First-principles data

With SOGGA, we obtain for Cu2InGaSe4 (I-4) a calculated minimum direct energy gap of 1.609 eV.
Calculations on triclinic C23H6F10O2S2 (P-1, No. 2) (1 GPa) with rVV10 (remark: doubtful) yield a hole eff. mass (directional harmonic avg.) of 2.424 m_0.
With r2SCAN, we obtain for Hf2CoNiSi2Ge2 (P1) (P1 order with 50% unlike pairs) a cell volume per atom of 15 Å³/atom.
Calculations on rhombohedral cesium hexafluorouranate(V) (R-3, No. 148) with r2SCAN yield a magnetic moment per atom of 0.1 μ_B/atom.
Calculations on monoclinic C7H4Cl2Se (P21/m, No. 11) with HSE06+D3(BJ) yield an E_f of 0.1 eV/atom.
Calculations on AuAl (P213) with r2SCAN-L yield a cell volume per atom of 17 Å³/atom.
With LDA, we obtain for rock-salt zinc sulphide an average DOS within approximately ±0.2 eV of the Fermi level of 0.276 states/eV per atom and a mean Fermi velocity ⟨vF⟩ of 3.606 10⁵ m/s.
With r2SCAN, we obtain for NiSeO (P213) a density of 6.638 g/cc, a mean nearest-neighbor separation of 1.962 Å, a lattice constant a of 5.357 Å and an average O-site bond length (4 nearest neighbors) of 2.123 Å.
With rev-vdW-DF2, we obtain for trigonal HgPbS (P3m1, No. 156) (fixed HgGeS cell) a calculated energy gap of 0.0 eV.
With HSE12, we obtain for tetragonal ordered InAs0.2Sb0.8 (I-4, No. 82) a calculated minimum direct energy gap of 0.498 eV.
With r2SCAN, we obtain for tetragonal Cr4Al3 (I4/mmm, No. 139) (biaxially strained by +1.6% in the (001) plane, cell otherwise fixed) (remark: doubtful) an average DOS within approximately ±0.2 eV of the Fermi level of 0.357 states/eV per atom, a degree of spin polarisation around EF of 55.62 %, a largest single-site spin moment (m_max) of 2.410 μB, a strain-induced change in total energy of 43.49 meV atom⁻¹ and an average in-plane normal stress (+ tensile, − compressive) of 5.890 GPa.
With HSE06, we obtain for monoclinic C2H8CoN2O4Te2 (P21/c, No. 14) (8 GPa) a magnetic moment per atom of 0.2 μ_B/atom.
Calculations on tetragonal HfTiMoPd (P4mm, No. 99) (biaxially strained by +3.6% in the (001) plane, cell otherwise fixed) with PBEsol yield an average DOS within approximately ±0.2 eV of the Fermi level of 0.721 states/eV per atom, a mean Fermi velocity ⟨vF⟩ of 3.599 10⁵ m/s, a strain-induced change in total energy of 48.74 meV atom⁻¹ and an average in-plane normal stress (+ tensile, − compressive) of 12.48 GPa.
With r2SCAN, we obtain for cubic VInF3 (Pm-3m, No. 221) a calculated energy gap of 0.9 eV.
With r2SCAN, we obtain for tetragonal Cs2InF5 (P4/mmm, No. 123) an electron band mass of 0.61 m_0.
With r2SCAN, we obtain for hexagonal Mn3O (P6322, No. 182) (fixed Mn3N cell) a magnetic moment per atom of 2.5 μ_B/atom.